First-principles data

the (110) tetragonal GaPt8 surface in #139 (slab thickness = 11.7 Å) was studied in HSE06, where its theoretical energy band gap equals 0.0 eV.
Within HISS, the (001) tetragonal ordered Ta0.8Nb0.2 surface in #87 (slab thickness = 9.8 Å) is found to have a theoretical energy band gap of 0.0 eV.
The (010) surface of Cd3S2Te in Fdd2 (19.2 Å film) was studied in PBEsol, where its theoretical energy band gap equals 1.1 eV.
Within HSE06, the (110) surface of Ti3Nb2Ru5 in P4/mmm (4.3 Å film) is found to have a theoretical energy band gap of 0.0 eV.
A slab model of the (001) surface of Cu8AuNi2 (around 11 Å in thickness, indices relative to the ordered structure's axes, outermost Cu exchanged for Pt) was studied in HSE03, where its theoretical energy band gap equals 0.0 eV.
the (100) tetragonal PdCa2H4 surface in #139 (slab thickness = 8.8 Å) was studied in HSE06, where its theoretical energy band gap equals 0.0 eV.
Within HSE06, monoclinic ScNa2SbSe3S in #6 is found to have a theoretical energy band gap of 1.9 eV.
the (11-20) trigonal VCrTlI6 surface in #149 (slab thickness = 7.1 Å) was studied in HISS, where its theoretical energy band gap equals 1.8 eV.